Simulation summary

Task: estimate the DFT-LDA result for Ba6BiAgN2 (P-6m2) (remark: doubtful: it includes the strain energy of another functional's geometry).
Answer: heat of formation -0.7 eV atom⁻¹

Q: What does PET-OMAD-S (machine-learned potential) give for SbInSe2Te (Cm) (remark: doubtful: it includes the strain energy of another functional's geometry)?
A: The heat of formation is -0.3 eV atom⁻¹.

Task: estimate the rev-vdW-DF2 result for WMoTe4 (C2/m).
Answer: heat of formation -0.2 eV atom⁻¹

Task: estimate the DFT-LDA result for CsTlTiF6 (P3m1) (remark: doubtful: it relaxed to a cell whose proportions differ from the given one's by over 8%).
Answer: heat of formation -3.2 eV atom⁻¹